Simulation summary

Q: What does PBEsol on HSE06 geometries give for the Au(Hf) defect in monoclinic hafnium oxide (No. 14) (charge +2, spin 1/2, about C1 symmetry, nucleus: O with 3 Hf at 2.06 to 2.11 Å, 2.59 Å from the atom with the most spin)?
A: The a_iso(¹⁷O) is -9.47 MHz, the b(¹⁷O) in A∥ = a + 2b is -21.6 MHz, the quadrupolar coupling constant χ of oxygen-17 is -1.55 MHz and the integrated spin magnetization in the atom's Voronoi volume is 0.139 electrons.

Task: estimate the r²SCAN+rVV10//rev-vdW-DF2 result for MoO2F on Mo(111) (remark: the same calculation in rev-vdW-DF2 missed its lab check).
Answer: surface binding energy of the adsorbate, E_b (negative if bound) -7.24 eV and formation energy relative to Mo(s), HF(g), H2O(g) and H2(g) -5.20 eV

Task: estimate the ωB97M-V//r²SCAN+rVV10 result for the reaction O-H* + ZnMe2 → O-ZnMe* + CH4 (first ligand exchange) on hydroxylated (111) surface of bixbyite-type In2O3, bearing 3.4 bridging OH groups per square nanometre (cell cross-section 1.78 nm² parallel to the surface) (remark: r2SCAN+rVV10 missed its lab check on barriers).
Answer: E_a (relative to an intermediate) 1.08 eV, apparent barrier referenced to separated reactants 0.01 eV, reverse activation energy from the adsorbed products 0.91 eV and effective energy barrier including the desorption step (largest climb from any state to any later state) 1.08 eV

Task: estimate the rev-vdW-DF2//r²SCAN+rVV10 result for Ta(OEt)5 adsorbed on hydroxylated α-Al2O3(0001), with 15.3 bridging OH per nm² (not dissociated, surface concentration 0.73E14 cm-2) (remark: not checked against measurements; counts from the monomer, though the vapour can be largely dimers).
Answer: adsorption energy, negative when adsorption is favourable -1.79 eV

Task: estimate the r²SCAN-D4//ωB97X-D3(BJ) result for the gas-phase electron-impact dissociative ionization e + SiFCl → SiF⁺ + Cl + 2e (remark: not checked against measurements).
Answer: 0 K thermochemical limit for the reaction 12.22 eV

Task: estimate the r²SCAN ΔSCF on HSE06 geometries result for an In atom (bonded to 5 O at 2.04 to 2.23 Å; 2.4 Å from the defect's centre; 2.5 Å into the amorphous In3GaZn2O8 from the interface) at an O vacancy (charge +2; 1.6 Å into the amorphous In3GaZn2O8 from the interface) in a stack of amorphous In3GaZn2O8 capped with amorphous HfO2 (remark: atoms' shifts narrowly missed their lab check; one small model of the interface; includes a wider rearrangement of the stack).
Answer: defect-induced shift in the In 3d binding energy of the same atom 0.64 eV

Q: What does PBE0-D3(BJ) give for the gas-phase reaction SnH3(NHtBu) → SnH2 + tBuNH2 (remark: not checked against measurements)?
A: The heat of reaction at 298 K (ΔH, negative if exothermic) is 69.3 kJ mol⁻¹ and the reaction entropy ΔS_r (298 K, 1 bar) is 152 J/(mol K).

Q: What does rev-vdW-DF2 give for dissociation of adsorbed cyclo[CCCH2CH2CCCH2CH2] into cyclo[CCCH2CH2CCCH2CH]* and H* on Ir(211) (remark: this method missed its lab check)?
A: The intrinsic activation energy of the surface step, from the adsorbed reactant is 0.57 eV.

Q: What does ωB97M-V//ωB97X-D3(BJ) give for the gas-phase F-loss channel [HfH2F]⁺ → [HfH2]⁺ + F (remark: not checked against measurements)?
A: The dissociation energy at 0 K is 6.67 eV.

Q: What does a collision-limit estimate on r²SCAN-D4//PBE0-D3(BJ) with Lindemann falloff give for the gas-phase reaction Zr(CH3O)(MeCp)2(CH3) → Zr(CH3O)(MeCp)2 + CH3 (remark: not checked against measurements)?
A: The log10 of the upper-bound first-order rate constant (s⁻¹) at 300 °C under 100 Pa of N2 is -1.6.

Task: estimate the transition-state theory on optB88-vdW//r²SCAN+rVV10 result for tetrakis(dimethylamido)hafnium adsorbed on a full inhibitor layer of 1,3-dimethylimidazol-2-ylidene (bound by IMe → C5H7N2* + ½ H2; 3.8 per nm²) on bare (0001) face of ruthenium (cell footprint 1.57 nm²) (remark: not checked against measurements; with estimated vibrations).
Answer: log10 of the rate coefficient for molecular desorption in s⁻¹ at 150 °C 10.0, log10 of the rate coefficient for molecular desorption in s⁻¹ at 250 °C 11.8 and log10 of the rate coefficient for molecular desorption in s⁻¹ at 350 °C 12.9

Task: estimate the PBE0-D3(BJ)//ωB97X-D3(BJ) result for the gas-phase dissociative electron attachment e⁻ + i-C3F7CN → (CF3)2CCN + F⁻ (parent molecule: heptafluoroisobutyronitrile) (remark: not checked against measurements).
Answer: 0 K thermochemical limit for the reaction 0.70 eV

Task: estimate the transition-state theory on r²SCAN+rVV10 result for MoOCl4 adsorbed on bare TiN(100) surface (10 Pa gas pressure, 1.16 nm² cell) (remark: not checked against measurements; the adsorbed molecule has a nearly broken bond).
Answer: log10 θ_eq of the intact molecule at 250 °C, neglecting reactions 0.0

Task: estimate the LDA result for wurtzite Al0.75Sc0.25N with Zn on 2.08% of the cation sites and O on 2.08% of the anion sites (fully relaxed, one Al35Sc12ZnN47O SQS, uniform switching through the layered hexagonal (P6_3/mmc) structure).
Answer: P_sp (half the switching charge along c) 117.2 μC cm⁻²

Q: What does r²SCAN+rVV10 give for an As dangling bond (backed by one As, one Ga and one In) near the interface of Al2O3 on As-terminated In0.5Ga0.5As(001) (1.4 Å into the In0.5Ga0.5As from interface 2, the lower As-terminated (001) face of In0.5Ga0.5As against Al2O3, total charge 0, reaction: among the atoms of As• + HF, a step that breaks As-H and forms As-H) (remark: one path at one site in one model; a more direct path may be much lower; more than one step, with one saddle converged; the products have a lower arrangement; not checked against measurements)?
A: The reverse barrier is 2.05 eV.

Task: estimate the r2SCAN result for V_O near the a-ZrO2/a-Al2O3 interface (0.1 Å into the amorphous Al2O3 from interface 1, total charge 0, reaction: the O vacancy + H2 → 2 H on its cations) (remark: one path at one site in one model; the start was held apart, and is no minimum; the H2 is bound to the site; not checked against measurements).
Answer: reaction energy -1.38 eV

Task: estimate the r²SCAN molecular dynamics result for one impact of a neutral 15 eV He atom on bare W(100) (incident along the normal, on a line that passes 1.19 Å from W at the top and 1.11 Å from W 1.5 Å below the top, slab at 0 K, depths below the host's highest atom, negative above it) (remark: one trajectory, not a mean).
Answer: ΔE_pot(t = 16.6 fs) 8.40 eV, ΔE_pot(t = 20.6 fs) 5.55 eV, ΔE_pot(t = 23.9 fs) 10.03 eV, ΔE_pot(t = 24.5 fs) 8.92 eV, ΔE_pot(t = 33 fs) 1.08 eV and ΔE_pot(t = 40.7 fs) 0.48 eV

Q: What does HSE06 on r²SCAN geometries give for an In atom (neighbours O at 2.09, 2.14, 2.17, 2.18, 2.29 and 2.29 Å; nearest metal Ga at 3.10 Å; 4.94 Å from the defect) at an O vacancy (charge +1; the missing O was bonded to 1 In, 1 Ga and 1 Zn; nearest metals Ga at 1.9 Å, Zn at 2.1 Å, Zn at 2.6 Å, In at 3.0 Å and Ga at 3.7 Å) in amorphous phase of In-Ga-Zn-O with 2:1:2 cation stoichiometry (remark: a learned potential made the glass; this form is never the stable one in HSE06)?
A: The integrated s spin density within the atom's PAW sphere is 0.003 electrons, the p contribution to the atom's net spin in its projector augmented-wave (PAW) sphere is 0.002 electrons and the net spin of d character in the atom's projector augmented-wave sphere is 0.001 electrons.

Q: What does LAK on r²SCAN geometries give for a Zn atom (bonded to 4 O; 3.74 Å from the defect) at an O vacancy holding two H (charge +2; as one H on metal and a hydroxyl; the missing O was bonded to 3 In and 1 Ga; nearest metals In at 2.2 Å, In at 2.2 Å, In at 2.3 Å, Ga at 2.4 Å and In at 3.1 Å) in amorphous phase of In-Ga-Zn-O with 4:1:1 cation stoichiometry (remark: such values missed their lab check; a learned potential made the glass)?
A: The ⁶⁷Zn C_Q is 22.0 MHz.

Q: What does RPBE//rev-vdW-DF2 give for the loss of one Cl atom from adsorbed SiH2Cl2 to the Rh(211) surface, leaving SiH2Cl* and Cl* (remark: not checked against measurements; a bond is so stretched that an adsorbate may be little more than its pieces)?
A: The energy of reaction with all species adsorbed separately is -2.17 eV.

Task: estimate the B3LYP-D4/C-PCM result for the fourth transition state in the aqueous cleavage of the Si-O bond of Si(OH)3-OAl(OH)2(H2O) (a cluster model of a silicate of Al) by water (helped by H3PO4) (3 further explicit waters, etchant at 1 mol/L, associative path; at this point: Si-O breaks).
Answer: Si–O_LG distance (LG: leaving group) 2.268 Å and imaginary-mode frequency ν_i (magnitude) 164 1/cm

Task: estimate the r²SCAN+rVV10 result for a stack of MoSe2, MoSe2 and WSe2 (bottom to top) in AbA CaC BcB stacking (atomic planes listed from the bottom, A/B/C for anions, layers strained to share one in-plane unit cell) (remark: not checked against measurements).
Answer: interlayer electron transfer from layer 1 up to layer 2 -1.57 ×10¹² cm⁻² and interlayer electron transfer from layer 2 up to layer 3 -2.45 ×10¹² cm⁻²

Q: What does ωB97M-V//ωB97X-D3(BJ) give for cleavage of free SiF3(NH3)⁺ into SiF2(NH3) and F with the charge retained on the F fragment (remark: not checked against measurements)?
A: The dissociation energy at 0 K is 16.12 eV.

Task: estimate the HSE06 on r²SCAN geometries result for an O atom (bonded to 1 In and 3 Zn; to 1 In and 2 Zn without the defect; 2.60 Å from the defect) at an O vacancy holding one H (charge -1; as H on metal; the missing O was bonded to 1 Ga and 2 Zn; nearest metals Ga at 1.5 Å, Zn at 1.7 Å, Zn at 1.8 Å, Zn at 2.7 Å and Ga at 3.3 Å) in amorphous phase of In-Ga-Zn-O with 1:3:6 cation stoichiometry (remark: such values missed their lab check; a learned potential made the glass; metals trap two of the electrons, and in HSE06 such forms are almost never as stable as charge +1).
Answer: ¹⁷O QCC (C_Q) 2.39 MHz

Task: estimate the optB88-vdW//r²SCAN+rVV10 result for the reaction N-H* + Ru(EtCp)2 → N-Ru(EtCp)* + EtCpH (Ru(EtCp)2 = bis(ethylcyclopentadienyl)ruthenium) at a full inhibitor layer of acetylacetone (enol) (bound by Hacac + NH2* → C5H7O2* + NH3; 3.4 per nm²), less one molecule per cell, on NH2/NH-terminated amorphous Si3N4 (4.3 NH2/nm², 4.3 NH/nm²) (cell footprint 1.16 nm²) (remark: not checked against measurements; its edge-sharing tetrahedra may be unusually reactive; one patch of a glass that a learned potential made; the slab has a lower form).
Answer: transition-state energy referenced to the reactants at infinite separation 2.19 eV, transition-state energy relative to the adsorbed state 3.28 eV, E_TS(inhibited) − E_TS(uninhibited), each at its best site 0.89 eV, energy of the adsorbed products relative to the separated reactants 1.43 eV and ΔE, separated reactants → separated products 2.21 eV

Q: What does RPBE on r²SCAN+rVV10 geometries give for one Co atom on free-standing graphene with a single C vacancy under 2% biaxial tensile strain (remark: not checked against measurements; leaving the opening costs more)?
A: The cross-layer diffusion barrier starting at the landing site is 2.14 eV.

Task: estimate the r²SCAN + transition-state theory result for interstitial H in amorphous In-Ga-Zn oxide (In:Ga:Zn = 3:2:1) (174-atom sample no. 1) (remark: a learned potential made the glass; the activation energy is too high, to judge by measurements).
Answer: activation energy of the defect's diffusivity at charge +1, 100 to 400 °C 1.19 eV and lg(D_0 / cm² s⁻¹), charge state +1, Arrhenius fit over 100–400 °C -1.1

Q: What does r²SCAN on HSE06 geometries give for a nearest-neighbor C(Si)–H(i) pair in quartz (silica) (No. 154) (charge 0, spin 1/2, about C1 symmetry, nucleus: Si with 4 O at 1.61 to 1.65 Å, 2.66 Å from the atom with the most spin) (remark: this charge is never the stable one; the isotropic part lacks core polarization)?
A: The isotropic ²⁹Si hyperfine parameter A_iso is -10.0 MHz and the anisotropic ²⁹Si hyperfine constant b (A∥ = a + 2b) is -1.73 MHz.

Task: estimate the ωB97M-V//ωB97X-D3(BJ) result for gaseous InMeI (name: iodo(methyl)indium).
Answer: In 5s character of the orbital vacated on vertical ionization 30 %, In 5p character of the orbital vacated on vertical ionization 25 %, I 5p character of the orbital vacated on vertical ionization 18 %, C 2p character of the orbital vacated on vertical ionization 16 %, fraction of the vertically ionized orbital outside the occupied free-atom shells 6 % and RMS radius of the orbital vacated by vertical ionization 2.2 Å

Task: estimate the r²SCAN+rVV10 result for the etch step *Al + *OH + HCl(g) → *Al-Cl + H2O(g) (HCl turning OH into H2O) on AlN(10-10) with each topmost Al capped by one OH and each topmost N by one H (computational cell spanning 0.93 nm² in the surface plane) (remark: the saddle covers only a later part of the step; the surface is metastable, as it has a lower form; so low a frequency is only rough).
Answer: lower bound on the wavenumber of the unstable (imaginary) mode at the TS 135 1/cm

Q: What does HSE06 (partly with r²SCAN force constants) + T-matrix and Boltzmann transport give for the P(Ga) defect in indium gallium zinc oxide (ZnInGaO4) (No. 160) (ordered structure, charge state +2, phonon-carrier scattering neglected, defect concentration 1×10²⁰ cm⁻³, directionally averaged) (remark: the same calculation in r2SCAN missed its lab check on dopants that give free carriers; the defect's scattering is probably a little low; the real, disordered material conducts heat much less well)?
A: The κ_L at 200 K is 34.5 W/(m·K), the κ_L at 400 K is 15.6 W/(m·K) and the κ_L at 600 K is 10.1 W/(m·K).

Q: What does LDA give for the polar Pca2₁ phase of HfO2 with 9.38 cat.% Ti (fully relaxed at zero stress, one Hf29Ti3O64 special quasirandom structure, uniform switching path that exchanges the polar and spacer layers) (remark: the same calculation in r2SCAN+rVV10 missed its lab check; real films switch at far lower fields)?
A: The intrinsic coercive field for forward switching, from the steepest slope of the energy path is 16.4 MV/cm and the ideal coercive field from the steepest point of the switching energy profile, backward is 16.5 MV/cm.